First-principles data

Within r2SCAN+rVV10, aluminum boron silicon oxynitride glass (B/(Al+B+Si) = 0.38, Si/(Al+B+Si) = 0.23, N/(N+O) = 0.47) (remark: a learned potential made the glass) is found to have a harmonic heat capacity (500 K) of 1.07 J/(g K) and a harmonic heat capacity (600 K) of 1.15 J/(g K).
Within r2SCAN+rVV10, amorphous As20In18Se62 (remark: a learned potential made the glass) is found to have a mean Born charge (As) of 2.04 e, a mean Born charge (In) of 3.14 e and a mean Born charge (Se) of -1.57 e.
amorphous As25S75 was studied in r2SCAN+rVV10 (remark: a learned potential made the glass; its conductivities tend to be high), where its Cahill-Pohl minimum thermal conductivity at 300 K equals 0.30 W/(m K), its Cahill-Pohl minimum thermal conductivity at high temperature equals 0.31 W/(m K), its longitudinal speed of sound equals 2.44 km/s and its transverse speed of sound equals 1.29 km/s.
Within r2SCAN+rVV10, Ge0.16Sb0.16Se0.68 glass (remark: a learned potential made the glass; this method failed its lab check; its conductivities tend to be low) is found to have a Allen-Feldman thermal conductivity at 300 K of 0.136 W/(m K) and a thermal diffusivity at 300 K of 0.107 mm²/s.
Zn0.54Ge0.3Sn0.16O1.46 glass was studied in r2SCAN+rVV10 (remark: a learned potential made the glass), where its harmonic heat capacity (500 K) equals 0.549 J/(g K) and its harmonic heat capacity (600 K) equals 0.568 J/(g K).
silicon aluminum oxynitride glass (Al/(Si+Al) = 0.48, N/(N+O) = 0.16) was studied in r2SCAN+rVV10 (remark: a learned potential made the glass; this method failed its lab check; its conductivities tend to be low), where its Allen-Feldman thermal conductivity at 300 K equals 1.15 W/(m K) and its thermal diffusivity at 300 K equals 0.544 mm²/s.
Within r2SCAN+rVV10, Al0.54Hf0.32Zr0.14O1.73 glass (remark: a learned potential made the glass) is found to have a density of 5.87 g/cm³.
The point defect N_O in O-Hf-Si-N glass (18.2 at.% Hf, 18.2 at.% Si and 18.2 at.% N, balance O) (⟨…⟩ over sites) was studied in DFT-r2SCAN (remark: the same calculation in HSE06 failed its lab check in oxides; a learned potential made the glass), where its transition level above valence band (+1/0) equals 0.56 eV, its transition level above valence band (0/-1) equals 0.57 eV and its transition level above valence band (+1/-1) equals 0.56 eV.